compound; symmetry; method; remark; energy relative to the Pmma order [meV/atom]
Sr3Ca3Zn2; Pmmm; BEEF-vdW; doubtful: it includes the strain energy of another functional's geometry; -2.808
Sc2CoNiZn2; C2/m; TPSS; doubtful: it includes the strain energy of another functional's geometry; -5.903